ZrTiSn, (001) film, about 8 Å thick (on the ordered crystal's own axes), with Ga for the outermost Sn
functional: HSE
magnetic moment: 0.51 μ_B/atom

RhNiCuZn [F-43m], (110) surface, 8.2 Å film
functional: r²SCAN
magnetic moment: 0.20 μ_B/atom

CdCo2F6 [P-31m]
functional: BLYP
magnetic moment: 0.67 μ_B/atom

FePdNi4 [C2/m], (110) surface, 6.4 Å film
functional: PBEsol+SOC
magnetic moment: 0.99 μ_B/atom

GdPt2In [P63/mmc]
functional: r²SCAN
magnetic moment: 1.82 μ_B/atom

EuC2 (europium dicarbide) [I4/mmm], (100)-oriented surface, 5.7 Å slab
functional: GGA-PBEsol
magnetic moment: 2.25 μ_B/atom

Cu9CoSb2 [P-3m1]
functional: TM
magnetic moment: 0.12 μ_B/atom

Mn2CoNi12 [C2/m]
functional: vdW-DF2
magnetic moment: 0.99 μ_B/atom

MgNbCo2 [P4/mmm]
functional: HSE
magnetic moment: 0.47 μ_B/atom

Fe6BGe2 [P-62m]
functional: r²SCAN
magnetic moment: 1.53 μ_B/atom

Fe3Ni [R-3m], (0001)-oriented surface, 5.7 Å slab
functional: r2SCAN+rVV10
magnetic moment: 2.36 μ_B/atom

NiGaO3, thin film exposing the (001) face, ~9 Å thick ({0001} of the parent hexagonal lattice)
functional: HSE
magnetic moment: 0.20 μ_B/atom